Q: What does r2SCAN+rVV10 give for Cs2KAmCl6 (Fm-3m)?
A: The V/N is 35.2 A^3/atom.

Task: estimate the r2SCAN+rVV10 result for Y4AgTe3 (Cmmm).
Answer: interband ε2 at 0.5 eV 34, interband ε2 at 0.75 eV 30, interband ε2 at 1 eV 21, interband ε2 at 1.25 eV 14, interband ε2 at 1.5 eV 11 and interband ε2 at 2 eV 7.7